B4 zinc monoxide, Li-on-Zn substitution (LiZn) by derived from HSE06, and from the study of a defect (r2SCAN, against HSE06's band edges, with one trapped carrier's self-interaction removed) → depth of the dopant acceptor level from the nearest band edge 0.36 eV
monoclinic Ba9La2S12 in C2/m, K-on-Ba substitution (KBa) by derived from HSE06, and from the study of a defect (r2SCAN+rVV10, against HSE06's band edges, with one trapped carrier's self-interaction removed) → depth of the dopant acceptor level from the nearest band edge 0.73 eV
NaAgBeGeO4 in Pc, Li on Be's site by derived from HSE06, and from the study of a defect (r2SCAN, against HSE06's band edges, with one trapped carrier's self-interaction removed) → depth of the dopant acceptor level from the nearest band edge 1.41 eV
tetragonal SrCaGaPN4 in I-4, Si-on-P substitution (SiP) by derived from HSE06, and from the study of a defect (r2SCAN, against HSE06's band edges, with one trapped carrier's self-interaction removed) → depth of the dopant acceptor level from the nearest band edge 0.73 eV